BaCoRhGe2 [I-4m2] by DFT-r2SCAN -> density of states within about 0.2 eV of the Fermi energy 0.294 states/eV per atom
(001)-oriented pyroxene-type BiGaO$_{3}$ surface, t$_{film}$ = 14.9 Å by r2SCAN+SOC (remark: doubtful: it includes the strain energy of another functional's geometry) -> surface energy σ 1.4 J/m2
Ni-Cu-Al compound Ni$_{2}$Cu$_{4}$Al [R3m], (11-20)-oriented surface, t$_{film}$ = 6.4 Å by DFT (LDA) (remark: doubtful: it includes the strain energy of another functional's geometry) -> surface energy σ 2.3 J/m2
AlAs$_{6}$Ga$_{7}$P$_{2}$ [R3m], substitutional Ge on the Ga site ($\mathrm{Ge_{Ga}}$) (site 6 of 7), site fraction 1/21 by DFT-r2SCAN -> substitutional energy 1.8 eV